crystal, space group, system, functional, result
RbK5H6, C2/m, -, DFT (r2SCAN), hole effective mass at 4° from the a* axis 1.8 m_0; effective hole mass along a direction tilted 4° from the c axis 1.8 m_0; hole effective mass along [010] 1.9 m_0
SrNi2BiSb, P21/m, -, DFT (r2SCAN), reflectivity at 450 nm 34 %; reflectivity at 550 nm 34 %; reflectivity at 633 nm 47 %; reflectivity at 650 nm 49 %
MgInAlO4, #91, -, r2SCAN shifted to the HSE06 gap, refractive index extrapolated to infinite wavelength 1.79; high-frequency dielectric constant ε∞ 3.22; real part of the complex refractive index at 589 nm 1.82; long-wavelength Δn 0.002; 589 nm birefringence 0.002; Abbe number 46
Sr3Mg4Pd4, #71, -, DFT (r2SCAN), reflectivity at 450 nm 53 %; reflectivity at 550 nm 60 %; reflectivity at 633 nm 65 %; reflectivity at 650 nm 66 %
KNaMg2Sb2, #99, -, r2SCAN+rVV10, ΔHf -0.68 eV per atom
La8PtGa2, C2/m, -, DFT (r2SCAN), reflectivity at 450 nm 63 %; reflectivity at 550 nm 65 %; reflectivity at 633 nm 64 %; reflectivity at 650 nm 64 %
manganese thiochromite (MnCr2S4), #12, -, DFT (r2SCAN), hole effective mass along [010] 0.78 m_0; effective hole mass along a direction tilted 19° from the c axis 1.1 m_0; hole effective mass at 19° from the a* axis 1.6 m_0
CaPdSi, #198, -, DFT (r2SCAN), Vzz at the Ca nucleus 0.53 ×10²¹ V/m²; η of the EFG at Ca 0.00; absolute value of the nuclear quadrupole coupling constant of calcium 0.528 MHz; highest Ca NQR frequency 0.113 MHz; Vzz at the Pd nucleus 7.99 ×10²¹ V/m²; η of the EFG at Pd 0.00
HfZrZn4, #216, -, DFT (r2SCAN), Zn–Zn nearest-neighbor distance 2.59 angstrom; minimum Hf–Zn interatomic distance 3.03 angstrom; minimum Zr–Zn interatomic distance 3.03 angstrom
Ca2AgAuBi2, #6, -, r2SCAN+rVV10, DOS at the Fermi level (SOC included) 0.08 per eV per atom
LiVSeS, #186, -, DFT (r2SCAN), electron density-of-states effective mass 4.0 m_0; 300 K effective density of conduction-band states NC 2e+20 per cm³; separation between the lowest conduction band and the next one of the same spin 0.00 eV; hole effective mass mh* 2.6 m_0; valence-band density-of-states effective mass 5.7 m_0; effective density of states in the valence band at 300 K 3.4e+20 per cm³
Tl2YGaI6, #146, -, r2SCAN+rVV10, ΔHf -0.96 eV per atom
Ca2InRuO6, #14, -, DFT (r2SCAN), avg. spin mag. moment per Ru (own + induced) 3 μB
LiZnSb, F-43m, -, DFT (r2SCAN), electron density-of-states effective mass 1.3 m_0; 300 K effective density of conduction-band states NC 3.6e+19 per cm³; splitting between the lowest and second-lowest conduction bands 0.18 eV; hole effective mass mh* 0.26 m_0; valence-band density-of-states effective mass 0.97 m_0; effective density of states in the valence band at 300 K 2.4e+19 per cm³
LaPuO2I2, #99, -, r2SCAN+rVV10, ΔHf -2.90 eV per atom
Sb3SeS3, #2, 121Sb Mössbauer spectrum, r2SCAN+rVV10, ⟨δ⟩ relative to InSb -5.07 mm/s
PdU2S4, #43, -, DFT (r2SCAN), ⟨V_Bader⟩(Pd) 18.8 Å³; ⟨V_Bader⟩(U) 19.0 Å³; ⟨V_Bader⟩(S) 23.5 Å³
LaBr2Cl, #11, -, r2SCAN+rVV10, electron density-of-states effective mass 27 m_0; 300 K effective density of conduction-band states NC 3.6e+21 per cm³; splitting between the lowest and second-lowest conduction bands 0.00 eV; hole effective mass mh* 1.8 m_0; valence-band density-of-states effective mass 2.6 m_0; effective density of states in the valence band at 300 K 1.1e+20 per cm³
C15H13KN2OS2, P-1, -, r2SCAN+rVV10, ⟨V_Bader⟩(K) 20.8 Å³; ⟨V_Bader⟩(C) 9.7 Å³; ⟨V_Bader⟩(O) 13.5 Å³; ⟨V_Bader⟩(N) 16.3 Å³; ⟨V_Bader⟩(H) 6.8 Å³; ⟨V_Bader⟩(S) 33.1 Å³
Ba3AuAs, #12, -, r2SCAN+rVV10, net μ_spin (SOC) 0.09 μB per formula unit
CuBeF5, #15, -, r2SCAN shifted to the HSE06 gap, refractive index extrapolated to infinite wavelength 1.67; high-frequency dielectric constant ε∞ 2.80; real part of the complex refractive index at 589 nm 1.74; long-wavelength Δn 0.153; 589 nm birefringence 0.204; Abbe number 12
Rb4AuHCl2, #10, -, r2SCAN+SOC, "bandgap (r2SCAN, SOC included) 2.81 eV"
MgZr2Zn, #99, -, DFT (r2SCAN), μ0M 0.034 T; spin polarization ratio at the Fermi level 12 %
CoGaCrO4, P4122, -, r2SCAN+U, second-order elastic constant C11 331 GPa; second-order elastic constant C12 138 GPa; second-order elastic constant C13 161 GPa; second-order elastic constant C33 297 GPa; second-order elastic constant C44 91.5 GPa; second-order elastic constant C66 66.5 GPa